formula & symmetry & method & static dielectric constant \\
\hline
Li$_2$AlO(BO$_3$) & P2$_1$/c, monoclinic & r²SCAN & 6 \\
ZnMnSnF$_6$ & P-31c, trigonal & r2SCAN+U and HSE06 & 30 \\
BaAu$_2$O$_4$ & I4$_1$/a, tetragonal & r²SCAN & 10 \\
Bi$_4$MgO$_8$ & P1, triclinic & r²SCAN & 23 \\
α-Li$_2$MnSnS$_4$ & - & r2SCAN and HSE06 & 7 \\
A-site-ordered spinel CuGaCr$_4$S$_8$ & - & r2SCAN and HSE06 & 10 \\
BaSn$_2$S$_3$ & P2$_1$/m, monoclinic & r2SCAN and r2SCAN+rVV10 & 21 \\
GeSi$_2$S$_6$ & C2/c, monoclinic & r²SCAN & 8 \\